DFT results

According to r2SCAN+rVV10//rev-vdW-DF2, splitting of SiCl3CH3* into co-products CH3* and SiCl3* on the (0001) face of ruthenium (remark: the same calculation in rev-vdW-DF2 missed its lab check; further bonds break past the saddle) has an activation barrier relative to the adsorbed reactant of 0.42 eV and a transition-state energy relative to the gas-phase reactant of -0.46 eV.

At the r2SCAN+rVV10//rev-vdW-DF2 level, splitting of CH3OH* into co-products CH3* and OH* on the (110) face of molybdenum (remark: the same calculation in rev-vdW-DF2 missed its lab check; a lower path, on which other bonds change too, may exist) shows an activation barrier relative to the adsorbed reactant of 1.15 eV and a transition-state energy relative to the gas-phase reactant of 0.19 eV.

According to RPBE//rev-vdW-DF2, NH2(ads) → NH(ads) + H(ads) on Rh(111) with a preadsorbed NH density of 6.0 nm⁻² (1.01 nm² cell) has an activation barrier relative to the adsorbed reactant of 1.38 eV, an Ea of the reverse step, with the products adsorbed apart as the reference of 1.25 eV and an ETS(covered) − ETS(clean), both relative to the gas phase of 0.87 eV.